B2GP-PLYP-D3(BJ)//ωB97X-D3(BJ) predicts that the gas-phase dissociation Al(O)Me → AlO + CH3 (remark: not checked against measurements) has a bond dissociation energy at 0 K of 3.23 eV.